First-principles data

amorphous Al0.7La0.3O1.5 on GaN
functional: dielectric-dependent PBE0
remark: a learned potential made the glass
calculated forbidden gap width of the dielectric: 6.49 eV

RuB2(110) (Pmmn)/IrP3(110) (Im-3) junction
functional: r²SCAN+rVV10
remark: this method failed a lab check: work of separation
interfacial work of separation: 2.56 J/m2

Pnna BiNbO4(110) on F-43m BAs(110)
functional: r²SCAN+rVV10 with HSE06 band edges
valence band offset of BiNbO4 with respect to BAs: -3.50 eV
conduction band offset of BiNbO4 with respect to BAs: -1.11 eV

LaCuOS(102) (P4/nmm) on a K2Te(110) (Fm-3m) substrate
functional: r²SCAN+rVV10 with HSE06 band edges
valence band offset of LaCuOS with respect to K2Te: 0.279 eV
conduction band offset of LaCuOS with respect to K2Te: 0.354 eV

Pd(001) on a Sc2Si2O7(111) substrate
functional: r²SCAN+rVV10
interfacial distance: 1.99 Å

Fm-3m Ca(100) on P-3m1 CaZn2As2(10-11)
functional: r²SCAN+rVV10 with HSE06 band edges
remark: this method failed a lab check: a barrier's change between two metals on one substrate
electron Schottky barrier: 0.685 eV
hole Schottky barrier: 0.529 eV

Hf(0001) on Ti-ended Ti2AlC(0001) (211 MAX structure)
functional: r²SCAN+rVV10
interfacial work of separation: 4.28 J/m2
work of adhesion (capped at twice the metal surface energy): 4.28 J/m2
equilibrium contact angle: 12.2 deg
interfacial distance: 2.65 Å

Sn(100) on a CaF2(110) substrate
functional: r²SCAN+rVV10 with HSE06 band edges
electron Schottky barrier: 4.48 eV

YVO4(100) (I4_1/amd)/Cs2SnCl6(111) (Fm-3m) junction
functional: r²SCAN+rVV10
interfacial work of separation: 0.434 J/m2
shortest nearest-neighbour distance across the interface: 2.91 Å
interface dipole: 1.06 eV

ScCl3(0001) (R-3)/Ge2Sb2Te5(0001) (P-3m1) junction
functional: r²SCAN+rVV10
interfacial work of separation: 0.177 J/m2
shortest nearest-neighbour distance across the interface: 3.64 Å
interface dipole: 0.00815 eV

Sc3MnC4 (Immm)
functional: DFT (r2SCAN)
formation energy from the elements: -0.55 eV per atom

FeP2(010) (Pnnm)/BaSiN2(010) (Cmce) junction
functional: r²SCAN+rVV10
interfacial work of separation: 0.725 J/m2
shortest nearest-neighbour distance across the interface: 3.33 Å
interface dipole: 3.46 eV

LaYO3(001) (Pnma) on a GaSb(110) (F-43m) substrate
functional: r²SCAN+rVV10 with HSE06 band edges
valence band offset of LaYO3 with respect to GaSb: -3.01 eV
conduction band offset of LaYO3 with respect to GaSb: 2.73 eV

AlOs on amorphous Al2O3
functional: DFT (r2SCAN)
remark: a learned potential made the glass; this method failed a lab check: effective work function on HfO₂
effective work function: 3.98 eV

Al0.1875Ga0.8125N/GaN on Al0.5Ga0.5N(0001)
functional: HSE06 + SOC
remark: this method failed a lab check: barrier for holes
valence band offset of Al0.1875Ga0.8125N with respect to GaN: -0.155 eV

Mg(10-11) (P6_3/mmc)/La2O3(110) (Ia-3) junction
functional: r²SCAN+rVV10
remark: this method failed a lab check: work of separation
interfacial work of separation: 0.980 J/m2

Sr2CaO3 (P-3m1)
functional: TASK
calculated bandgap: 4.93 eV

AlInAs2(001) (P-4m2) [zincblende (100)] on a SnO(001) (P4/nmm) substrate
functional: r²SCAN+rVV10 with HSE06 band edges
valence band offset of AlInAs2 with respect to SnO: -0.204 eV
conduction band offset of AlInAs2 with respect to SnO: 0.952 eV

P4/nmm PbBrF(001) on F-43m InP(100)
functional: r²SCAN+rVV10 with HSE06 band edges
valence band offset of PbBrF with respect to InP: -2.50 eV
conduction band offset of PbBrF with respect to InP: -0.624 eV

orthorhombic ThY3N4 (Cmmm, no. 65)
functional: DFT (r2SCAN)
weight gain in the first step of copper uptake: 11.5 %

NbSe3(001) (P2_1/m)/RbNdS2(0001) (R-3m) junction, fit 2
functional: r²SCAN+rVV10
remark: this method failed a lab check: work of separation
interfacial work of separation: 0.322 J/m2

F-43m HfPdSn(110) on F-43m GaAs(110)
functional: r²SCAN+rVV10 with HSE06 band edges
valence band offset of HfPdSn with respect to GaAs: 0.295 eV
conduction band offset of HfPdSn with respect to GaAs: -0.431 eV

Ag(100) (Fm-3m)/SrAl4O7(100) (C2/c) junction
functional: r²SCAN+rVV10
shortest nearest-neighbour distance across the interface: 2.38 Å
interface dipole: 1.56 eV

V(100) (Im-3m)/Sr2TiO4(001) (I4/mmm) junction
functional: r²SCAN+rVV10
remark: this method failed a lab check: work of separation
interfacial work of separation: 1.61 J/m2